Computed values

Task: estimate the transition-state theory on r²SCAN+rVV10 result for MoOCl4 adsorbed on a full inhibitor layer of butylphosphonic acid (bound by BuPO3H2 → PC4H10O3* + ½ H2; 5.4 per nm²) on bare W(110) (1.48 nm² cell, gas at 10 Pa) (remark: not checked against measurements; each molecule is taken to wait as the bound ion; the adsorbed precursor is ionized, so this holds only at about one per cell; with estimated vibrations).
Answer: log10 of the equilibrium fractional coverage by the intact molecule at 400 °C, ignoring reactions 0.0

Task: estimate the transition-state theory on r²SCAN+rVV10 result for trimethylindium adsorbed on clean TiN(100) (1.16 nm² cell, gas at 10 Pa) (remark: not checked against measurements).
Answer: log10 of the equilibrium fractional coverage by the intact molecule at 250 °C, ignoring reactions -0.6

Q: What does transition-state theory on r²SCAN+rVV10 give for MoCl5 adsorbed on a full inhibitor layer of CF3C2H4SH (bound by CF3C2H4SH + NH2* → C3H4SF3* + NH3; 3.4 per nm²) on a-Si3N4 with 4.3 NH2/nm² and 4.3 NH/nm² (1.16 nm² cell, gas at 10 Pa) (remark: not checked against measurements; one patch of a glass that a learned potential made; the slab has a lower form; with estimated vibrations)?
A: The log10 of the equilibrium fractional coverage by the intact molecule at 400 °C, ignoring reactions is -8.5.

Q: What does transition-state theory on optB88-vdW//r²SCAN+rVV10 give for H2O adsorbed on a full inhibitor layer of 3-hexyne (bound by hexyne + H* → C6H11*; 2.5 per nm²) on amorphous HfO2 with 6.7 OH per nm² (1.19 nm² cell, gas at 10 Pa) (remark: r2SCAN+rVV10 missed its lab check on layers' densities and losses; one patch of a glass that a learned potential made)?
A: The log10 of the equilibrium fractional coverage by the intact molecule at 250 °C, ignoring reactions is -3.5.

Task: estimate the transition-state theory on r²SCAN+rVV10 result for HfCl4 adsorbed on a full inhibitor layer of butylphosphonic acid (bound by BuPO3H2 → PC4H10O3* + ½ H2; 5.7 per nm²), less one molecule per cell, on clean ruthenium (0001) surface (1.57 nm² cell, gas at 10 Pa) (remark: not checked against measurements; the reference layer relaxed to a lower form; with estimated vibrations).
Answer: log10 of the equilibrium fractional coverage by the intact molecule at 250 °C, ignoring reactions -10.2

Task: estimate the transition-state theory on rev-vdW-DF2//r²SCAN+rVV10 result for (cyclopentadienyl)tris(dimethylamido)hafnium adsorbed on a full inhibitor layer of pivalic acid (bound by tBuCOOH → C5H9O2* + ½ H2; 3.4 per nm²) on clean copper (111) surface (1.48 nm² cell, gas at 10 Pa) (remark: not checked against measurements; with estimated vibrations).
Answer: log10 of the equilibrium fractional coverage by the intact molecule at 250 °C, ignoring reactions -10.6

Q: What does transition-state theory on HSE06-D3(BJ)//r²SCAN+rVV10 give for tetrakis(dimethylamido)hafnium adsorbed on a full inhibitor layer of butyl(dimethylamino)dimethylsilane (bound by SiMe2(nBu)(NMe2) + H* → SiC6H15* + C2H7N; 2.1 per nm²), less one molecule per cell, on non-crystalline SiO2 with 4.1 surface OH groups per square nanometer (1.45 nm² cell, gas at 10 Pa) (remark: not checked against measurements; one patch of a glass that a learned potential made; the slab has a lower form; with estimated vibrations)?
A: The log10 of the equilibrium fractional coverage by the intact molecule at 250 °C, ignoring reactions is -4.5.

Q: What does transition-state theory on r²SCAN+rVV10 give for tetrakis(dimethylamido)zirconium adsorbed on hydroxylated monoclinic ZrO2(-111), with 4.5 bridging OH per nm² (1.33 nm² cell, gas at 10 Pa) (remark: not checked against measurements; includes a rearrangement of the surface)?
A: The log10 of the equilibrium fractional coverage by the intact molecule at 250 °C, ignoring reactions is 0.0.

Q: What does transition-state theory on r²SCAN+rVV10 give for (diisopropylamino)silane adsorbed on a full inhibitor layer of aniline (bound by aniline → C6H6N* + ½ H2; 2.6 per nm²), less one molecule per cell, on bare Mo(110) (1.54 nm² cell, gas at 10 Pa) (remark: not checked against measurements; with estimated vibrations)?
A: The log10 of the equilibrium fractional coverage by the intact molecule at 250 °C, ignoring reactions is 0.0.

Task: estimate the transition-state theory on rev-vdW-DF2//r²SCAN+rVV10 result for MoO2Cl2 adsorbed on a full inhibitor layer of acetylacetone (enol) (bound by Hacac → C5H7O2* + ½ H2; 2.7 per nm²) on bare Co(0001) (1.47 nm² cell, gas at 10 Pa) (remark: not checked against measurements; the adsorbed precursor is ionized, so this holds only at about one per cell; with estimated vibrations).
Answer: log10 of the equilibrium fractional coverage by the intact molecule at 400 °C, ignoring reactions -10.1

Q: What does transition-state theory on r²SCAN+rVV10 give for butylphosphonic acid adsorbed on wurtzite CoO(0001) with 5.7 bridging OH per nm² (a model of cobalt's native oxide) (1.40 nm² cell, gas at 10 Pa) (remark: not checked against measurements)?
A: The log10 of the equilibrium fractional coverage by the intact molecule at 250 °C, ignoring reactions is 0.0.

Q: What does transition-state theory on r²SCAN+rVV10 give for MoO2Cl2 adsorbed on a full inhibitor layer of ethanethiol (bound by EtSH + OH* → C2H5S* + H2O; 4.5 per nm²) on amorphous Al2O3 with 7.2 OH per nm² (1.11 nm² cell, gas at 10 Pa) (remark: not checked against measurements; one patch of a glass that a learned potential made; the slab has a lower form; with estimated vibrations)?
A: The log10 of the equilibrium fractional coverage by the intact molecule at 400 °C, ignoring reactions is -7.8.

Task: estimate the transition-state theory on rev-vdW-DF2//r²SCAN+rVV10 result for MoCl5 adsorbed on a full inhibitor layer of (dimethylamino)trimethylsilane (bound by SiMe3(NMe2) → SiC3H9* + C2H6N*; 1.3 per nm²), less one molecule per cell, on clean TiSi2(001) with the C54 structure (1.57 nm² cell, gas at 10 Pa) (remark: not checked against measurements; the inhibitors move aside, over an unknown barrier; the slab has a lower form; with estimated vibrations).
Answer: log10 of the equilibrium fractional coverage by the intact molecule at 400 °C, ignoring reactions 0.0

Task: estimate the transition-state theory on r²SCAN+rVV10 result for tetrakis(ethylmethylamido)hafnium adsorbed on 2×1-reconstructed Si(100) with both atoms of each dimer terminated by one H apiece (1.18 nm² cell, gas at 10 Pa) (remark: not checked against measurements).
Answer: log10 of the equilibrium fractional coverage by the intact molecule at 250 °C, ignoring reactions -8.8

Q: What does transition-state theory on HSE06-D3(BJ)//r²SCAN+rVV10 give for SiH3Cl adsorbed on p(2×2) asymmetric-dimer structure of clean Ge(100) (1.28 nm² cell, gas at 10 Pa) (remark: not checked against measurements)?
A: The log10 of the equilibrium fractional coverage by the intact molecule at 250 °C, ignoring reactions is -6.2.